magnesium substituting for gallium together with added hydrogen near the amorphous SiO2/amorphous InGaZnO4 interface, 2.7 Å into the amorphous InGaZnO4 from interface 1 by HISS (remark: one site in one model; a metastable level in HSE06; involves a charge at which the stack's own anions bond to each other; the same calculation in HSE06 missed its lab check) => +2/+1 CTL referenced to the VBM of amorphous InGaZnO4 1.57 eV
oxygen interstitial close to the amorphous Al2O3/amorphous InGaZnO4 interface, 5.0 Å into the amorphous Al2O3 from interface 2, bonded to 1 O at charge +2, bonded to 3 Al at charge -2 by DFT-r2SCAN (remark: one site in one model; a metastable level in HSE06; the glass itself may hold the carrier; not converged with the cell's size; its depth differs with its charge; the same calculation in HSE06 missed its lab check) => 0/-1 CTL referenced to the VBM of amorphous InGaZnO4 1.30 eV, -1/-2 CTL referenced to the VBM of amorphous InGaZnO4 1.15 eV
carbon substituting for oxygen together with added hydrogen near the amorphous HfO2/amorphous InGaZnO4 interface, 0.9 Å into the amorphous InGaZnO4 from interface 1 by HISS (remark: one site in one model; one charge is only metastable; the glass itself may hold the carrier; includes a wider rearrangement of the stack; an unsure charge correction; the same calculation in HSE06 missed its lab check) => +5/+4 CTL referenced to the VBM of amorphous InGaZnO4 4.05 eV, +3/-1 CTL referenced to the VBM of amorphous InGaZnO4 4.19 eV